DFT results

## amorphous 2:3:1 indium-gallium-zinc oxide, O atom (bonded to 2 In, 1 Ga and 1 Zn; 3.43 Å from the defect) at an O vacancy holding two H (charge +2; as one H on metal and a hydroxyl; the missing O was bonded to 2 In and 1 Ga; nearest metals Ga at 1.8 Å, In at 2.1 Å, In at 2.5 Å, Ga at 2.9 Å and Zn at 3.1 Å)
LAK on r²SCAN geometries results
remark: such values missed their lab check; a learned potential made the glass
quadrupole coupling C_Q of ¹⁷O: 1.95 MHz

## a-In-Zn-O (cation ratio In:Zn = 2:1), O atom (bonded to 3 In; 3.65 Å from the defect) at an O vacancy (charge 0; the missing O was bonded to 3 In; nearest metals In at 1.7 Å, In at 2.1 Å, In at 3.4 Å, In at 3.6 Å and In at 3.8 Å)
r²SCAN results
remark: such values missed their lab check; a learned potential made the glass; it may ionize in a larger cell
quadrupole coupling C_Q of ¹⁷O: 5.10 MHz
field-gradient asymmetry η: 0.30

## amorphous InGaZnO4 (a-InGaZnO4), O atom (bonded to 2 Ga and 1 Zn; 2.58 Å from the defect) at an O vacancy (charge +2; the missing O was bonded to 1 In, 1 Ga and 2 Zn; nearest metals Zn at 2.2 Å, Zn at 2.4 Å, Ga at 2.5 Å, In at 2.6 Å and Ga at 3.5 Å)
HSE06 on r²SCAN geometries results
remark: such values missed their lab check; a learned potential made the glass
quadrupole coupling C_Q of ¹⁷O: 4.02 MHz

## amorphous 10:1:1 indium-gallium-zinc oxide, O atom (bonded to 4 In; 3.54 Å from the defect) at interstitial H (charge +1; as a hydroxyl; nearest metals Zn at 2.5 Å, In at 2.7 Å, In at 2.8 Å, In at 2.8 Å and In at 3.4 Å)
LAK on r²SCAN geometries results
remark: such values missed their lab check; a learned potential made the glass
quadrupole coupling C_Q of ¹⁷O: 1.44 MHz

## amorphous In-Ga-Zn oxide (In:Ga:Zn = 3:2:1), O atom (neighbours Ga at 1.83 Å (which has 4 O), In at 2.10 Å (6 O), In at 2.13 Å (6 O); 2.52 Å from the defect) at interstitial H (charge -1; as H on metal; nearest metals Ga at 1.7 Å, Zn at 1.7 Å, Ga at 2.4 Å, In at 2.9 Å and In at 2.9 Å)
r²SCAN results
remark: such values missed their lab check; a learned potential made the glass; usually not the lowest form at this charge
quadrupole coupling C_Q of ¹⁷O: 4.86 MHz
field-gradient asymmetry η: 0.75

## amorphous In-Ga oxide (In:Ga = 1:1), O atom (bonded to 1 In and 2 Ga; 3.41 Å from the defect) at an O vacancy with one H 2.1 Å away (charge -1; as H on metal; the missing O was bonded to 1 In and 2 Ga; the metals nearest to the vacant site are Ga at 1.4 Å, In at 1.7 Å, Ga at 2.5 Å, Ga at 3.4 Å and Ga at 3.4 Å)
LAK on r²SCAN geometries results
remark: such values missed their lab check; a learned potential made the glass; the structure isn't a minimum in HSE06; metals trap two of the electrons, and in HSE06 such forms are almost never as stable as charge +1
quadrupole coupling C_Q of ¹⁷O: 2.76 MHz

## amorphous In-Ga oxide (In:Ga = 2:1), O atom (bonded to 1 In and 2 Ga at 1.89 to 2.12 Å), defect-free, quenched sample 6
r²SCAN results
remark: such values missed their lab check; a learned potential made the glass
quadrupole coupling C_Q of ¹⁷O: 4.72 MHz
field-gradient asymmetry η: 0.22

## amorphous Ga2O3 (a-Ga2O3), O atom (bonded to 3 Ga; 2.86 Å from the defect) at interstitial H (charge -1; as H on metal; nearest metals Ga at 1.5 Å, Ga at 2.6 Å, Ga at 2.6 Å, Ga at 2.7 Å and Ga at 3.4 Å)
LAK on r²SCAN geometries results
remark: such values missed their lab check; a learned potential made the glass; usually not the lowest form at this charge
quadrupole coupling C_Q of ¹⁷O: 5.71 MHz

## amorphous 1:2:1 indium-gallium-zinc oxide, O atom (bonded to 3 Ga at 1.82 to 2.08 Å), quenched, defect-free, sample ID 6
r²SCAN results
remark: such values missed their lab check; a learned potential made the glass
quadrupole coupling C_Q of ¹⁷O: 5.16 MHz
field-gradient asymmetry η: 0.71

## a-In-Zn-O (cation ratio In:Zn = 1:5), O atom (bonded to 1 In and 3 Zn; 2.85 Å from the defect) at interstitial H (charge -1; as H on metal; nearest metals Zn at 1.7 Å, Zn at 1.7 Å, Zn at 1.7 Å, Zn at 3.3 Å and Zn at 3.4 Å)
HSE06 on r²SCAN geometries results
remark: such values missed their lab check; a learned potential made the glass; usually not the lowest form at this charge
quadrupole coupling C_Q of ¹⁷O: -1.26 MHz

## a-Ga-Zn-O (cation ratio Ga:Zn = 2:1), O atom (bonded to 2 Ga and 1 Zn; 3.09 Å from the defect) at an O vacancy (charge 0; the missing O was bonded to 2 Ga and 2 Zn; nearest metals Ga at 1.6 Å, Ga at 1.8 Å, Zn at 2.5 Å, Zn at 2.6 Å and Zn at 2.8 Å)
r²SCAN results
remark: such values missed their lab check; a learned potential made the glass
quadrupole coupling C_Q of ¹⁷O: 5.75 MHz
field-gradient asymmetry η: 0.24

## amorphous In-Ga-Zn oxide (In:Ga:Zn = 2:1:3), O atom (bonded to 3 In and 1 Zn at 2.02 to 2.23 Å), defect-free, quenched sample 7
HSE06 on r²SCAN geometries results
remark: such values missed their lab check; a learned potential made the glass
quadrupole coupling C_Q of ¹⁷O: 2.24 MHz